Calculated properties

- ZnHgS₂ (space group P6₃mc): Stillinger-Weber (force field) GH 28.23 GPa, VRH Young's modulus 76.41 GPa, C11 130.2 GPa, C12 67.41 GPa, C13 63.87 GPa, C33 130.0 GPa
- scacchite (MnCl2) (space group R-3m): rVV10 (remark: not the ground state) ρ_calc 3.048 g/cc, ⟨dNN⟩ 2.555 angstrom, a-axis lattice constant 3.706 angstrom, lattice constant c 17.29 angstrom, average Mn-site bond length (6 nearest neighbors) 2.555 angstrom; vs observed: density 2.977 g/cm³ (C19), a = 3.711, c = 17.59 Å (scacchite, rhombohedral)